Relaxed structures from a DFT study of O on N's site next to Zr on Al's site in AlN (P63mc)

They can include metastable forms and reference structures, such as a clean host or a free molecule. Learned potentials proposed many of the starting structures, and made any amorphous part.

A periodic cell (Al149N149OZr, charge +1, net moment 1 μB), relaxed in r2SCAN:
300
Lattice="15.5355 0 0 -7.7677 13.4541 0 0 0 14.9367" pbc="T T T"
Al 0.003 1.798 0.001
Al 3.106 1.798 0.001
Al 6.21 1.798 0
Al 9.261 1.896 0.019
Al 12.488 1.896 0.019
Al -1.541 4.509 0.004
Al 1.555 4.483 0.001
Al 4.657 4.483 0.001
Al 7.754 4.509 0.004
Al 10.874 4.516 0.002
Al -3.108 7.182 0
Al -0.008 7.161 0.005
Al 3.106 7.17 0.002
Al 6.22 7.161 0.005
Al 9.321 7.182 0
Al 1.513 9.807 0.015
Al 4.7 9.807 0.015
Al -4.661 9.868 0
Al -1.566 9.861 0
Al 7.779 9.861 0
Al -0.082 12.548 0.021
Al 6.295 12.548 0.021
Al -6.194 12.559 0.007
Al -3.128 12.559 0.007
N -0.009 1.791 1.897
N 3.106 1.794 1.899
N 6.222 1.791 1.897
N 9.334 1.793 1.885
N 12.414 1.793 1.885
N -1.557 4.483 1.902
N 1.552 4.482 1.899
N 4.661 4.482 1.899
N 7.77 4.483 1.902
N 10.874 4.487 1.9
N -3.108 7.176 1.9
N -0.003 7.17 1.904
N 3.106 7.175 1.9
N 6.216 7.17 1.904
N 9.32 7.176 1.9
N -4.661 9.868 1.901
N -1.555 9.866 1.901
N 1.546 9.856 1.905
N 4.667 9.856 1.905
N 7.768 9.866 1.901
N -6.213 12.559 1.905
N -3.11 12.559 1.905
N -0.005 12.554 1.909
N 6.218 12.554 1.909
N 3.106 12.547 1.974
Al 1.553 0.897 2.492
Al 4.66 0.897 2.492
Al 7.769 0.892 2.499
Al 10.874 0.885 2.514
Al 13.979 0.892 2.499
Al -0.001 3.588 2.492
Al 3.106 3.587 2.491
Al 6.213 3.588 2.492
Al 9.324 3.596 2.501
Al 12.424 3.596 2.501
Al -1.557 6.279 2.496
Al 1.553 6.276 2.492
Al 4.66 6.276 2.492
Al 7.77 6.279 2.496
Al 10.874 6.285 2.493
Al -3.11 8.97 2.491
Al -0.008 8.962 2.5
Al 3.106 8.966 2.498
Al 6.221 8.962 2.5
Al 9.323 8.97 2.491
Al 1.55 11.646 2.512
Al 4.663 11.646 2.512
Al -4.661 11.66 2.496
Al -1.562 11.656 2.502
Al 7.775 11.656 2.502
N 1.551 0.898 4.39
N 4.662 0.898 4.39
N 7.773 0.898 4.395
N 10.874 0.905 4.408
N 13.975 0.898 4.395
N -0.002 3.587 4.39
N 3.106 3.587 4.389
N 6.214 3.587 4.39
N 9.321 3.585 4.395
N 12.427 3.585 4.395
N -1.556 6.277 4.393
N 1.553 6.277 4.39
N 4.66 6.277 4.39
N 7.769 6.277 4.393
N 10.874 6.278 4.391
N -3.108 8.969 4.39
N -0.002 8.967 4.397
N 3.106 8.97 4.398
N 6.215 8.967 4.397
N 9.321 8.969 4.39
N -4.661 11.661 4.393
N -1.555 11.661 4.398
N 1.546 11.656 4.409
N 4.667 11.656 4.409
N 7.768 11.661 4.398
Al 0 1.795 4.981
Al 3.106 1.795 4.98
Al 6.213 1.795 4.981
Al 9.322 1.796 4.998
Al 12.426 1.796 4.998
Al -1.553 4.485 4.982
Al 1.554 4.484 4.98
Al 4.659 4.484 4.98
Al 7.765 4.485 4.982
Al 10.874 4.487 4.985
Al -3.108 7.176 4.981
Al -0.001 7.172 4.981
Al 3.106 7.173 4.98
Al 6.214 7.172 4.981
Al 9.321 7.176 4.981
Al -4.661 9.866 4.981
Al -1.557 9.865 4.983
Al 1.55 9.863 4.992
Al 4.662 9.863 4.992
Al 7.769 9.865 4.983
Al -6.213 12.559 4.982
Al -3.11 12.559 4.982
Al -0.002 12.556 4.992
Al 3.106 12.555 4.983
Al 6.215 12.556 4.992
N 0 1.795 6.879
N 3.106 1.795 6.879
N 6.213 1.795 6.879
N 9.323 1.794 6.898
N 12.425 1.794 6.898
N -1.554 4.484 6.88
N 1.553 4.484 6.879
N 4.66 4.484 6.879
N 7.767 4.484 6.881
N 10.874 4.486 6.882
N -3.108 7.176 6.879
N 0 7.174 6.879
N 3.106 7.173 6.878
N 6.213 7.174 6.879
N 9.321 7.176 6.879
N -4.661 9.867 6.879
N -1.556 9.866 6.88
N 1.552 9.868 6.893
N 4.661 9.868 6.893
N 7.769 9.866 6.88
N -6.214 12.559 6.88
N -3.109 12.559 6.88
N 0 12.558 6.893
N 3.106 12.559 6.893
N 6.212 12.558 6.893
Al 1.554 0.898 7.468
Al 4.658 0.898 7.468
Al 7.762 0.899 7.471
Al 10.874 0.893 7.486
Al 13.986 0.899 7.471
Al 0.001 3.589 7.468
Al 3.106 3.588 7.468
Al 6.212 3.589 7.468
Al 9.32 3.594 7.47
Al 12.428 3.594 7.47
Al -1.555 6.28 7.466
Al 1.553 6.277 7.468
Al 4.66 6.277 7.468
Al 7.767 6.28 7.466
Al 10.874 6.282 7.468
Al -3.109 8.97 7.468
Al -0.005 8.967 7.467
Al 3.106 8.964 7.468
Al 6.218 8.967 7.467
Al 9.322 8.97 7.468
Al -4.661 11.66 7.466
Al -1.559 11.658 7.467
Al 1.555 11.661 7.48
Al 4.658 11.661 7.48
Al 7.772 11.658 7.467
N 1.554 0.899 9.368
N 4.659 0.899 9.368
N 7.762 0.902 9.37
N 10.874 0.893 9.41
N 13.986 0.902 9.37
N 0.001 3.589 9.369
N 3.106 3.588 9.369
N 6.212 3.589 9.369
N 9.32 3.595 9.37
N 12.428 3.595 9.37
N -1.555 6.281 9.365
N 1.553 6.278 9.368
N 4.66 6.278 9.368
N 7.768 6.281 9.365
N 10.874 6.282 9.368
N -3.109 8.97 9.368
N -0.006 8.967 9.365
N 3.106 8.963 9.364
N 6.219 8.967 9.365
N 9.322 8.97 9.368
N -4.661 11.66 9.365
N -1.56 11.658 9.364
N 1.558 11.664 9.399
N 4.655 11.664 9.399
N 7.773 11.658 9.364
Al 9.305 1.807 9.944
Al 12.443 1.807 9.944
Al 1.551 9.85 9.944
Al 4.662 9.85 9.944
Al -0.017 12.561 9.943
Al 6.23 12.561 9.943
Al 0.006 1.798 9.957
Al 3.106 1.796 9.956
Al 6.206 1.798 9.957
Al -1.549 4.491 9.952
Al 1.555 4.486 9.957
Al 4.658 4.486 9.957
Al 7.762 4.491 9.952
Al 10.874 4.493 9.954
Al -3.107 7.178 9.955
Al -0.001 7.173 9.953
Al 3.106 7.17 9.957
Al 6.214 7.173 9.953
Al 9.32 7.178 9.955
Al -4.661 9.868 9.955
Al -1.557 9.865 9.955
Al 7.77 9.865 9.955
Al -6.21 12.558 9.953
Al -3.112 12.558 9.953
Al 3.106 12.553 9.99
N 1.549 9.842 11.839
N 4.664 9.842 11.839
N -0.026 12.565 11.838
N 6.239 12.565 11.838
N 0.001 1.797 11.862
N 3.106 1.796 11.858
N 6.212 1.797 11.862
N 9.305 1.814 11.854
N 12.444 1.814 11.854
N -1.547 4.492 11.852
N 1.554 4.485 11.858
N 4.659 4.485 11.858
N 7.76 4.492 11.852
N 10.874 4.491 11.857
N -3.107 7.178 11.856
N -0.001 7.17 11.852
N 3.106 7.172 11.859
N 6.213 7.17 11.852
N 9.319 7.178 11.856
N -4.661 9.869 11.856
N -1.555 9.867 11.857
N 7.768 9.867 11.857
N -6.208 12.562 11.852
N -3.115 12.562 11.852
N 3.106 12.57 11.989
Al 10.874 0.977 12.347
Al 1.557 0.898 12.445
Al 4.656 0.898 12.445
Al 7.758 0.896 12.435
Al 13.99 0.896 12.435
Al 0.002 3.592 12.445
Al 3.106 3.589 12.446
Al 6.21 3.592 12.445
Al 9.311 3.618 12.437
Al 12.437 3.618 12.437
Al -1.553 6.284 12.444
Al 1.552 6.277 12.446
Al 4.661 6.277 12.446
Al 7.766 6.284 12.444
Al 10.874 6.29 12.444
Al -3.111 8.971 12.446
Al -0.011 8.955 12.444
Al 3.106 8.963 12.443
Al 6.224 8.955 12.444
Al 9.323 8.971 12.446
Al 1.478 11.615 12.399
Al 4.734 11.615 12.399
Al -4.661 11.661 12.444
Al -1.576 11.659 12.443
Al 7.788 11.659 12.443
N 1.549 0.899 14.348
N 4.664 0.899 14.348
N 7.801 0.891 14.346
N 13.947 0.891 14.346
O 10.874 1.236 14.252
N -0.004 3.588 14.347
N 3.106 3.588 14.346
N 6.217 3.588 14.347
N 9.311 3.634 14.339
N 12.437 3.634 14.339
N -1.558 6.283 14.344
N 1.552 6.277 14.348
N 4.661 6.277 14.348
N 7.77 6.283 14.344
N 10.874 6.293 14.344
N -0.026 8.937 14.344
N 6.239 8.937 14.344
N -3.113 8.97 14.345
N 3.106 8.98 14.348
N 9.326 8.97 14.345
N 1.353 11.56 14.291
N 4.86 11.56 14.291
N -4.661 11.661 14.345
N -1.6 11.658 14.344
N 7.813 11.658 14.344
Zr 3.106 12.531 14.696

A periodic cell (Al149N149OZr, net moment 2 μB), relaxed in r2SCAN:
300
Lattice="15.5355 0 0 -7.7677 13.4541 0 0 0 14.9367" pbc="T T T"
Al 0.004 1.796 0.005
Al 3.106 1.795 0.001
Al 6.209 1.796 0.005
Al 9.246 1.927 0.044
Al 12.502 1.927 0.044
Al -1.534 4.52 0.008
Al 1.556 4.481 0.002
Al 4.657 4.481 0.002
Al 7.747 4.52 0.008
Al 10.874 4.521 0.004
Al -3.106 7.187 0.001
Al -0.004 7.162 0.005
Al 6.217 7.162 0.005
Al 9.318 7.187 0.001
Al 1.522 9.806 0.007
Al 4.691 9.806 0.007
Al -4.661 9.871 -0.001
Al -0.051 12.535 0.003
Al 6.263 12.535 0.003
Al -6.2 12.559 0.005
Al -3.123 12.559 0.005
N -0.002 1.797 1.904
N 3.106 1.795 1.901
N 6.214 1.797 1.904
N 9.317 1.817 1.912
N 12.431 1.817 1.912
N -1.55 4.494 1.908
N 1.554 4.484 1.902
N 4.659 4.484 1.902
N 7.763 4.494 1.908
N 10.874 4.496 1.906
N -3.106 7.181 1.902
N 0.001 7.174 1.906
N 3.106 7.173 1.899
N 6.212 7.174 1.906
N 9.319 7.181 1.902
N -4.661 9.871 1.901
N -1.553 9.869 1.899
N 1.553 9.863 1.904
N 4.66 9.863 1.904
N 7.766 9.869 1.899
N -6.213 12.561 1.905
N -3.11 12.561 1.905
N -0.006 12.56 1.899
N 3.106 12.599 1.94
N 6.219 12.56 1.899
Al 1.554 0.899 2.494
Al 4.659 0.899 2.494
Al 7.766 0.897 2.496
Al 10.874 0.912 2.513
Al 13.982 0.897 2.496
Al 0.001 3.591 2.496
Al 3.106 3.588 2.493
Al 6.212 3.591 2.496
Al 9.319 3.611 2.51
Al 12.429 3.611 2.51
Al -1.553 6.287 2.498
Al 1.554 6.278 2.492
Al 4.659 6.278 2.492
Al 7.766 6.287 2.498
Al 10.874 6.291 2.494
Al -3.107 8.975 2.489
Al -0.001 8.971 2.493
Al 3.106 8.969 2.491
Al 6.214 8.971 2.493
Al 9.32 8.975 2.489
Al -4.661 11.662 2.495
Al -1.556 11.661 2.493
Al 1.565 11.672 2.476
Al 4.648 11.672 2.476
Al 7.769 11.661 2.493
N 1.553 0.9 4.392
N 4.66 0.9 4.392
N 7.77 0.901 4.394
N 10.874 0.916 4.407
N 13.979 0.901 4.394
N -0.001 3.59 4.394
N 3.106 3.588 4.392
N 6.214 3.59 4.394
N 9.32 3.597 4.402
N 12.428 3.597 4.402
N -1.555 6.282 4.396
N 1.553 6.277 4.391
N 4.66 6.277 4.391
N 7.768 6.282 4.396
N 10.874 6.283 4.394
N -3.108 8.972 4.389
N -0.003 8.97 4.391
N 3.106 8.968 4.391
N 6.215 8.97 4.391
N 9.321 8.972 4.389
N -4.661 11.662 4.393
N -1.555 11.663 4.392
N 1.55 11.661 4.387
N 4.663 11.661 4.387
N 7.768 11.663 4.392
Al -0.001 1.795 4.983
Al 3.106 1.795 4.983
Al 6.214 1.795 4.983
Al 9.32 1.801 4.992
Al 12.429 1.801 4.992
Al -1.551 4.489 4.988
Al 1.554 4.485 4.983
Al 4.659 4.485 4.983
Al 7.764 4.489 4.988
Al 10.874 4.493 4.991
Al -3.108 7.18 4.983
Al 0.001 7.177 4.98
Al 3.106 7.175 4.978
Al 6.212 7.177 4.98
Al 9.321 7.18 4.983
Al -4.661 9.869 4.98
Al -1.555 9.868 4.978
Al 1.552 9.869 4.974
Al 4.66 9.869 4.974
Al 7.768 9.868 4.978
Al -6.215 12.56 4.98
Al -3.108 12.56 4.98
Al 0.001 12.557 4.979
Al 3.106 12.561 4.966
Al 6.212 12.557 4.979
N -0.001 1.794 6.881
N 3.106 1.794 6.883
N 6.214 1.794 6.881
N 9.322 1.796 6.89
N 12.427 1.796 6.89
N -1.554 4.484 6.886
N 1.553 4.483 6.882
N 4.66 4.483 6.882
N 7.767 4.484 6.886
N 10.874 4.487 6.888
N -3.108 7.177 6.881
N 0 7.173 6.878
N 3.106 7.171 6.876
N 6.213 7.173 6.878
N 9.321 7.177 6.881
N -4.661 9.867 6.879
N -1.556 9.866 6.875
N 1.552 9.865 6.875
N 4.661 9.865 6.875
N 7.769 9.866 6.875
N -6.214 12.56 6.879
N -3.109 12.56 6.879
N -0.001 12.559 6.88
N 3.106 12.557 6.874
N 6.214 12.559 6.88
Al 1.552 0.898 7.472
Al 4.661 0.898 7.472
Al 7.767 0.899 7.471
Al 10.874 0.891 7.476
Al 13.981 0.899 7.471
Al 0 3.586 7.473
Al 3.106 3.587 7.472
Al 6.213 3.586 7.473
Al 9.321 3.589 7.476
Al 12.427 3.589 7.476
Al -1.554 6.28 7.47
Al 1.553 6.277 7.468
Al 4.66 6.277 7.468
Al 7.767 6.28 7.47
Al 10.874 6.282 7.473
Al -3.108 8.971 7.469
Al -0.003 8.968 7.462
Al 3.106 8.966 7.458
Al 6.215 8.968 7.462
Al 9.321 8.971 7.469
Al -4.661 11.661 7.467
Al -1.556 11.659 7.463
Al 1.554 11.659 7.463
Al 4.659 11.659 7.463
Al 7.769 11.659 7.463
N 1.551 0.898 9.372
N 4.662 0.898 9.372
N 7.769 0.901 9.368
N 10.874 0.882 9.385
N 13.979 0.901 9.368
N -0.001 3.584 9.373
N 3.106 3.586 9.371
N 6.214 3.584 9.373
N 9.323 3.586 9.375
N 12.425 3.586 9.375
N -1.557 6.277 9.368
N 1.552 6.274 9.367
N 4.661 6.274 9.367
N 7.77 6.277 9.368
N 10.874 6.28 9.371
N -3.109 8.969 9.368
N -0.007 8.963 9.358
N 3.106 8.959 9.353
N 6.22 8.963 9.358
N 9.322 8.969 9.368
N -4.661 11.66 9.365
N -1.56 11.657 9.36
N 1.549 11.654 9.365
N 4.664 11.654 9.365
N 7.773 11.657 9.36
Al 1.551 9.851 9.94
Al 4.662 9.851 9.94
Al -0.01 12.558 9.941
Al 6.223 12.558 9.941
Al -0.005 1.792 9.967
Al 3.106 1.792 9.961
Al 6.217 1.792 9.967
Al 9.323 1.792 9.964
Al 12.425 1.792 9.964
Al -1.554 4.484 9.958
Al 1.552 4.482 9.96
Al 4.66 4.482 9.96
Al 7.766 4.484 9.958
Al 10.874 4.488 9.962
Al -3.107 7.177 9.958
Al -0.002 7.172 9.954
Al 3.106 7.17 9.955
Al 6.214 7.172 9.954
Al 9.32 7.177 9.958
Al -4.661 9.867 9.957
Al -1.554 9.865 9.954
Al 7.767 9.865 9.954
Al 3.106 12.534 9.967
Al -6.213 12.556 9.955
Al -3.109 12.556 9.955
N 1.544 9.832 11.828
N 4.668 9.832 11.828
N -0.029 12.563 11.83
N 6.242 12.563 11.83
N -0.014 1.788 11.871
N 3.106 1.792 11.861
N 6.227 1.788 11.871
N 9.333 1.802 11.869
N 12.415 1.802 11.869
N -1.552 4.486 11.855
N 1.552 4.478 11.86
N 4.661 4.478 11.86
N 7.765 4.486 11.855
N 10.874 4.494 11.863
N -3.107 7.178 11.858
N -0.002 7.165 11.851
N 3.106 7.164 11.855
N 6.215 7.165 11.851
N 9.32 7.178 11.858
N -4.661 9.868 11.857
N -1.554 9.865 11.856
N 7.767 9.865 11.856
N 3.106 12.486 11.878
N -6.209 12.559 11.853
N -3.114 12.559 11.853
Al 1.549 0.895 12.446
Al 4.664 0.895 12.446
Al 10.874 0.881 12.447
Al -0.004 3.585 12.449
Al 3.106 3.585 12.448
Al 6.217 3.585 12.449
Al 9.32 3.603 12.445
Al 12.429 3.603 12.445
Al -1.554 6.28 12.445
Al 1.551 6.273 12.445
Al 4.661 6.273 12.445
Al 7.767 6.28 12.445
Al 10.874 6.289 12.449
Al -3.109 8.972 12.447
Al -0.005 8.955 12.445
Al 3.106 8.964 12.435
Al 6.218 8.955 12.445
Al 9.321 8.972 12.447
Al 1.487 11.624 12.403
Al 4.725 11.624 12.403
Al -4.661 11.662 12.446
Al -1.567 11.659 12.443
Al 7.78 11.659 12.443
Al 7.793 0.884 12.455
Al 13.955 0.884 12.455
N 1.551 0.899 14.35
N 4.662 0.899 14.35
N 3.106 3.585 14.349
N 9.297 3.663 14.346
N 12.452 3.662 14.346
N -1.554 6.29 14.346
N 1.551 6.27 14.348
N 4.661 6.27 14.348
N 7.767 6.29 14.346
N 10.874 6.301 14.348
N -0.027 8.929 14.345
N 6.239 8.929 14.345
N -3.112 8.974 14.346
N 3.106 8.958 14.342
N 9.325 8.974 14.346
N 1.354 11.516 14.274
N 4.859 11.516 14.274
N -4.661 11.663 14.346
N -1.596 11.66 14.343
N 7.809 11.66 14.343
N 7.795 0.9 14.367
N 13.953 0.9 14.367
O 10.874 1.378 14.393
N -0.002 3.589 14.353
N 6.215 3.589 14.353
Zr 3.106 12.635 14.599
Al 3.106 7.165 14.934
Al -1.558 9.864 14.932
Al 7.771 9.864 14.932

A periodic cell (Al149N149OZr, charge -1, net moment 1 μB), relaxed in r2SCAN:
300
Lattice="15.5355 0 0 -7.7677 13.4541 0 0 0 14.9367" pbc="T T T"
Al 0.006 1.8 0.001
Al 9.325 1.788 0
Al 12.432 1.791 0.004
Al -1.54 4.487 0.004
Al 1.589 4.531 0.017
Al 10.881 4.483 0
Al -3.098 7.174 -0.001
Al 4.638 9.812 0.017
Al -4.658 9.866 0.001
Al -1.547 9.862 0.003
Al 0.005 12.55 -0.001
Al 3.112 12.544 0.004
Al 6.212 12.548 0.001
Al -6.214 12.557 0.002
Al -3.106 12.555 0.001
N 4.669 4.278 1.817
N 6.397 7.271 1.817
N -0.001 1.787 1.902
N 3.091 1.756 1.896
N 6.233 1.758 1.897
N 9.325 1.79 1.901
N 12.429 1.793 1.905
N -1.553 4.483 1.909
N 1.55 4.483 1.935
N 7.772 4.482 1.89
N 10.879 4.483 1.901
N -3.103 7.178 1.899
N -0.013 7.173 1.899
N 9.361 7.177 1.897
N -4.653 9.868 1.901
N -1.547 9.862 1.906
N 1.549 9.878 1.899
N 4.66 9.87 1.935
N 7.792 9.899 1.896
N -3.105 12.549 1.901
N -6.211 12.555 1.901
N 0 12.552 1.899
N 3.108 12.557 1.909
N 6.219 12.561 1.902
Zr 4.51 6.365 2.143
Al 1.546 0.884 2.495
Al 4.663 0.89 2.484
Al 7.776 0.885 2.492
Al 10.876 0.897 2.494
Al 13.981 0.897 2.492
Al 3.095 3.537 2.494
Al -0.009 3.572 2.506
Al 6.232 3.55 2.488
Al 9.323 3.587 2.485
Al 12.428 3.586 2.494
Al -1.567 6.279 2.496
Al 7.809 6.282 2.488
Al 10.888 6.277 2.492
Al -3.103 8.969 2.49
Al 0.007 8.965 2.504
Al 6.252 9.005 2.494
Al 9.328 8.971 2.484
Al -4.659 11.659 2.49
Al -1.552 11.657 2.49
Al 1.547 11.671 2.496
Al 4.67 11.675 2.506
Al 7.775 11.673 2.495
Al 1.439 6.244 2.613
Al 3.08 9.085 2.613
O 2.799 7.353 2.905
N 1.549 0.891 4.397
N 4.658 0.894 4.387
N 7.763 0.905 4.392
N 10.871 0.904 4.394
N 13.977 0.899 4.392
N -0.025 3.558 4.403
N 3.093 3.576 4.394
N 6.21 3.585 4.386
N 9.316 3.591 4.387
N 12.42 3.587 4.394
N -1.591 6.278 4.396
N 4.649 6.285 4.442
N 7.767 6.283 4.386
N 10.865 6.278 4.392
N -3.111 8.971 4.392
N 0 8.969 4.408
N 6.217 8.986 4.394
N 9.322 8.972 4.387
N -4.662 11.661 4.391
N -1.557 11.663 4.392
N 1.535 11.692 4.396
N 4.673 11.696 4.403
N 7.77 11.667 4.397
N 1.411 6.194 4.523
N 3.109 9.134 4.523
Al 3.043 7.212 4.847
Al -0.009 1.781 4.99
Al 3.106 1.789 4.982
Al 6.207 1.8 4.978
Al 9.317 1.799 4.979
Al 12.425 1.795 4.983
Al 1.525 4.44 5.027
Al -1.562 4.484 4.986
Al 4.648 4.506 4.966
Al 7.757 4.491 4.972
Al 10.868 4.486 4.979
Al -3.127 7.177 4.986
Al -0.055 7.172 5.033
Al 6.189 7.175 4.966
Al 9.312 7.178 4.978
Al -4.663 9.868 4.979
Al -1.559 9.869 4.983
Al 1.529 9.915 5.033
Al 4.685 9.913 5.027
Al 7.771 9.87 4.982
Al -6.213 12.556 4.986
Al -3.11 12.558 4.979
Al -0.012 12.573 4.986
Al 3.104 12.564 4.986
Al 6.221 12.571 4.99
N 3.079 7.191 6.839
N -0.006 1.787 6.889
N 3.104 1.785 6.881
N 6.21 1.794 6.878
N 9.318 1.797 6.88
N 12.426 1.795 6.885
N -1.561 4.485 6.886
N 1.545 4.457 6.917
N 4.653 4.475 6.876
N 7.764 4.486 6.873
N 10.87 4.485 6.88
N -3.12 7.178 6.885
N -0.037 7.189 6.92
N 6.218 7.187 6.876
N 9.318 7.179 6.878
N -4.663 9.869 6.879
N -1.567 9.874 6.882
N 1.523 9.891 6.919
N 4.68 9.887 6.917
N 7.774 9.873 6.881
N -6.214 12.557 6.885
N -3.111 12.558 6.879
N -0.009 12.567 6.885
N 3.103 12.563 6.886
N 6.217 12.565 6.889
Al 1.548 6.284 7.434
Al 4.635 6.293 7.409
Al 3.1 8.971 7.434
Al 1.55 0.896 7.474
Al 4.659 0.896 7.467
Al 7.763 0.904 7.47
Al 10.871 0.901 7.474
Al 13.979 0.899 7.481
Al -0.012 3.58 7.483
Al 3.109 3.58 7.472
Al 6.206 3.593 7.459
Al 9.316 3.591 7.466
Al 12.423 3.588 7.474
Al -1.572 6.276 7.485
Al 7.759 6.282 7.459
Al 10.866 6.279 7.47
Al -3.113 8.971 7.473
Al -0.018 8.98 7.488
Al 6.221 8.971 7.472
Al 9.321 8.971 7.467
Al -4.662 11.661 7.471
Al -1.559 11.664 7.473
Al 1.546 11.677 7.485
Al 4.661 11.674 7.483
Al 7.767 11.663 7.474
N 1.548 6.279 9.35
N 4.66 6.279 9.333
N 3.104 8.974 9.35
N 1.55 0.896 9.372
N 4.66 0.894 9.366
N 7.768 0.898 9.369
N 10.874 0.9 9.374
N 13.98 0.898 9.38
N -0.012 3.582 9.375
N 3.107 3.579 9.366
N 6.217 3.585 9.358
N 9.323 3.586 9.365
N 12.425 3.586 9.374
N -1.566 6.272 9.378
N 7.771 6.277 9.358
N 10.873 6.277 9.369
N -3.11 8.97 9.372
N -0.012 8.976 9.376
N 6.222 8.973 9.366
N 9.324 8.971 9.366
N -4.661 11.66 9.371
N -1.556 11.662 9.372
N 1.552 11.674 9.378
N 4.659 11.673 9.375
N 7.766 11.664 9.372
Al 1.55 4.485 9.935
Al 4.66 4.488 9.932
Al 7.768 4.484 9.945
Al -0.004 7.176 9.941
Al 3.109 7.174 9.927
Al 6.211 7.174 9.932
Al 1.551 9.869 9.941
Al 4.658 9.868 9.935
Al -0.002 1.795 9.969
Al 3.107 1.791 9.956
Al 6.213 1.794 9.952
Al 9.32 1.795 9.96
Al 12.426 1.795 9.966
Al -1.557 4.482 9.969
Al 10.873 4.484 9.96
Al -3.111 7.176 9.964
Al 9.32 7.176 9.952
Al -4.662 9.867 9.961
Al -1.558 9.869 9.966
Al 7.77 9.868 9.956
Al -6.215 12.557 9.961
Al -3.108 12.558 9.961
Al -0.002 12.56 9.964
Al 3.107 12.561 9.969
Al 6.212 12.558 9.969
N 6.217 1.784 11.847
N 1.551 4.48 11.828
N 4.664 4.47 11.831
N 7.776 4.48 11.841
N -0.006 7.181 11.834
N 3.122 7.167 11.83
N 6.228 7.179 11.831
N 9.331 7.178 11.847
N 1.545 9.869 11.834
N 4.663 9.87 11.828
N 0 1.795 11.867
N 3.107 1.784 11.85
N 9.324 1.791 11.859
N 12.429 1.793 11.865
N -1.551 4.483 11.867
N 10.879 4.483 11.859
N -3.105 7.176 11.861
N -4.659 9.867 11.86
N -1.557 9.868 11.863
N 7.776 9.871 11.85
N -6.213 12.556 11.858
N -3.107 12.555 11.86
N 0 12.555 11.861
N 3.11 12.555 11.867
N 6.213 12.556 11.867
Al 1.554 0.895 12.449
Al 4.662 0.896 12.446
Al 7.77 0.893 12.447
Al 3.099 3.585 12.419
Al 6.222 3.58 12.426
Al 9.324 3.586 12.446
Al -1.546 6.281 12.448
Al 1.552 6.279 12.407
Al 4.684 6.265 12.42
Al 7.778 6.275 12.426
Al 10.879 6.278 12.447
Al 0.003 8.967 12.439
Al 3.106 8.97 12.407
Al 6.213 8.977 12.419
Al 9.322 8.968 12.446
Al -4.661 11.66 12.449
Al 1.555 11.652 12.448
Al 7.769 11.66 12.449
Al 10.877 0.893 12.455
Al 13.983 0.896 12.456
Al 0.011 3.595 12.459
Al 12.433 3.588 12.455
Al -3.106 8.969 12.452
Al 4.66 11.646 12.459
Al -1.553 11.659 12.452
N 1.551 0.891 14.345
N 4.663 0.893 14.346
N 7.777 0.886 14.344
N 3.088 3.568 14.311
N 6.241 3.557 14.315
N 9.332 3.581 14.345
N 4.763 6.219 14.301
N -1.549 6.28 14.348
N 1.533 6.283 14.277
N 7.808 6.27 14.315
N 10.889 6.276 14.344
N -0.001 8.969 14.344
N 3.092 8.985 14.276
N 6.221 8.995 14.311
N 9.325 8.969 14.346
N -4.66 11.659 14.349
N 1.554 11.655 14.348
N 7.772 11.665 14.345
N 10.881 0.89 14.354
N 13.985 0.895 14.354
N 0.02 3.598 14.362
N 12.437 3.586 14.354
N -3.105 8.97 14.351
N 4.662 11.638 14.362
N -1.553 11.657 14.351
Al 3.102 1.789 14.931
Al 6.224 1.781 14.935
Al 4.659 4.421 14.875
Al 7.77 4.483 14.921
Al 0.019 7.171 14.926
Al 3.149 7.151 14.892
Al 6.268 7.209 14.875
Al 9.337 7.173 14.935
Al 1.566 9.852 14.926
Al 7.77 9.872 14.931
